freestanding (112)-oriented tetragonal Hf0.5Zr0.5O2 (P42/nmc) thin film with a thickness of 8 cation layers, indices based on a 3.6 × 3.6 × 5.2 Å unit cell, layered Hf/Zr ordering, 3 adsorbed H2O per face, 37 Å² surface cell by one-shot HSE06 on r²SCAN+rVV10 orbitals and geometries (remark: this method missed its lab check; it may have no barrier to the lower form; some molecules are loosely bound and turn easily; sensitive to the arrangement of H; only metastable; the k-mesh can miss a band edge) -> ionisation energy from the bulk band edge (mean of both faces) 7.89 eV